α-TeO2 [P41212, no. 92], vanadium incorporated on the Te sublattice, μi = μi(pure element) for every species; r2SCAN with HSE06 band edges (remark: not checked against measurements); formation energy with Fermi level in mid gap -3.77 eV; most stable charge with Fermi level in mid gap 1 e
ordered Sc0.125Al0.875N [Cm, no. 8], interstitial Cl atom (Cl_i), ordered structure, atoms exchanged with the bulk elements; HSE06 (remark: a lower state may be missing; not converged with the cell's size; not checked against measurements); formation energy with Fermi level in mid gap 5.01 eV; most stable charge with Fermi level in mid gap 1 e; formation energy with Fermi level at valence band top (charge +1) 2.34 eV
rock salt PbSe [Fm-3m, no. 225], P incorporated on the Pb sublattice (P_Pb), μi = μi(pure element) for every species; rev-vdW-DF2 with HSE06 band edges (remark: not checked against measurements); formation energy with Fermi level in mid gap 2.02 eV; most stable charge with Fermi level in mid gap 1 e
rhombohedral Sb2Te3 [R-3m], B on Te's site, on the 6c site with 3 Sb neighbours at a mean 3.00 Å, with the pure elements as reservoirs; HSE06 (remark: an unsure finite-size correction; not checked against measurements); formation energy with Fermi level in mid gap 2.47 eV; most stable charge with Fermi level in mid gap -1 e; formation energy with Fermi level at valence band top (charge -1) 2.70 eV
ordered Ga0.75Al0.25P [P-43m, no. 215], Te incorporated on the P sublattice (Te_P), ordered structure, atoms exchanged with the bulk elements; rev-vdW-DF2 with HSE06 band edges (remark: not checked against measurements); formation energy with Fermi level in mid gap 0.98 eV; most stable charge with Fermi level in mid gap 1 e
GaAlSb2 [P-4m2], Rh on Ga's site, an ordered alloy, with the pure elements as reservoirs; HSE06 (remark: a lower state may be missing; a hybrid suits this metal reservoir poorly; not checked against measurements); formation energy with Fermi level in mid gap 1.42 eV; most stable charge with Fermi level in mid gap 0.00 e; formation energy with Fermi level at valence band top (charge +1) 1.20 eV; formation energy with Fermi level at valence band top (charge 0) 1.42 eV
ordered In0.25Al0.75As [P-43m, no. 215], Fe incorporated on the In sublattice (Fe_In), ordered structure, atoms exchanged with the bulk elements; HSE06 (remark: a hybrid suits this metal reservoir poorly; not checked against measurements); formation energy with Fermi level in mid gap 0.70 eV; most stable charge with Fermi level in mid gap -1 e; formation energy with Fermi level at valence band top (charge 0) 1.08 eV; formation energy with Fermi level at valence band top (charge -1) 1.77 eV
ordered Ga0.25Al0.75P [P-43m, no. 215], Ce incorporated on the Al sublattice (Ce_Al), ordered structure, atoms exchanged with the bulk elements; rev-vdW-DF2 with HSE06 band edges (remark: not checked against measurements); formation energy with Fermi level in mid gap 1.49 eV; most stable charge with Fermi level in mid gap 0.00 e
ordered Ga0.875Al0.125As [F-43m, no. 216], Sb incorporated on the As sublattice (Sb_As), ordered alloy, 16e Wyckoff site, 4-fold Ga coordination, average bond length 2.46 Å, chemical potentials of the pure elements; r2SCAN with HSE06 band edges (remark: not checked against measurements); formation energy with Fermi level in mid gap 0.67 eV; most stable charge with Fermi level in mid gap 0.00 e
Bi3SbTe6 [R-3m], interstitial Ru, an ordered alloy, with the pure elements as reservoirs; r2SCAN+rVV10 with HSE06 band edges (remark: a lower state may be missing; not checked against measurements); formation energy with Fermi level in mid gap 1.62 eV; most stable charge with Fermi level in mid gap 2 e
ordered AlSb0.5As0.5 [P-4m2, no. 115], N incorporated on the Sb sublattice (N_Sb), ordered structure, atoms exchanged with the bulk elements; r2SCAN+rVV10 with HSE06 band edges (remark: not checked against measurements); formation energy with Fermi level in mid gap -0.37 eV; most stable charge with Fermi level in mid gap 0.00 e
ordered Mg0.5Zn0.5Se [P-4m2, no. 115], Mn incorporated on the Zn sublattice (Mn_Zn), ordered structure, atoms exchanged with the bulk elements; rev-vdW-DF2 with HSE06 band edges (remark: not checked against measurements); formation energy with Fermi level in mid gap 0.51 eV; most stable charge with Fermi level in mid gap 0.00 e
BiSbTe3 [P2/m, no. 10], Zn incorporated on the Sb sublattice (Zn_Sb), ordered structure, atoms exchanged with the bulk elements; HSE06 (remark: an unsure finite-size correction; not checked against measurements); formation energy with Fermi level in mid gap -0.51 eV; most stable charge with Fermi level in mid gap -1 e; formation energy with Fermi level at valence band top (charge -1) -0.19 eV
ordered inverse spinel Zn2SnO4 [P4122, no. 91], Be incorporated on the Zn sublattice (Be_Zn), site 4a, first shell 6 × O at 2.13 Å on average, μi = μi(elemental); r2SCAN with HSE06 band edges (remark: not checked against measurements); formation energy with Fermi level in mid gap -1.60 eV; most stable charge with Fermi level in mid gap 0.00 e
Aurivillius-phase SrBi2Ta2O9 [Cmc21, no. 36], La incorporated on the Bi sublattice (La_Bi), μi = μi(pure element) for every species; HSE06 (remark: a hybrid suits this metal reservoir poorly; not checked against measurements); formation energy with Fermi level in mid gap -6.18 eV; most stable charge with Fermi level in mid gap 0.00 e; formation energy with Fermi level at valence band top (charge +4) -10.17 eV; formation energy with Fermi level at valence band top (charge +2) -8.18 eV; formation energy with Fermi level at valence band top (charge 0) -6.18 eV
YAl3N4 [Cm, no. 8], Gd incorporated on the Al sublattice (Gd_Al), alloy with ordered site occupancy, 2a crystallographic site with 4 adjacent nitrogen atoms, 1.96 Å away on average, μi set to the energy per atom of each pure element; r2SCAN with HSE06 band edges (remark: not converged with the cell's size; the guest's 4f shell is frozen; not checked against measurements); formation energy with Fermi level in mid gap -0.08 eV; most stable charge with Fermi level in mid gap 0.00 e